low-density amorphous structure of InGaZnO₄ at 5.53 grams per cubic centimetre, In atom (bonded to 5 O; to 4 O without the defect; 3.10 Å from the defect) at interstitial H (charge -1; as a hydroxyl; nearest metals Ga at 2.4 Å, In at 2.6 Å, In at 2.7 Å, Ga at 2.7 Å and Ga at 2.9 Å)
functional: r2SCAN
remark: not checked against measurements; a learned potential made the glass; metals trap two of the electrons, and in HSE06 such forms are almost never as stable as charge +1; without the cell's charged background, about 0.2 eV higher per unit of positive charge; with the core hole its sign may differ
In 1s XPS binding energy shift (initial-state approximation) referenced to the mean of all In sites in the defect-free film: 0.06 eV
initial-state ΔBE(In 1s) vs. the same atom without the defect: -0.19 eV